First-principles data

When triclinic gallium aluminum arsenide Ga4Al3As7 (P1) is calculated with DFT (PBEsol), the lowest zone-center optical phonon frequency (negative if imaginary) is 75.34 cm^-1.